Computed values

According to PBEsol ΔSCF on r²SCAN geometries, the B–O complex (B_Si–O_i) in zinc-blende SiGe (#216) (an ordered alloy, charge -1, atom: B with 4 Ge at 2.09 to 2.15 Å, part of the defect) (remark: such values missed their lab check, which had only other elements; one k-point can split like atoms by about 0.3 eV) has a B 1s core-level shift with respect to B_Ge in the -1 charge state of 0.32 eV.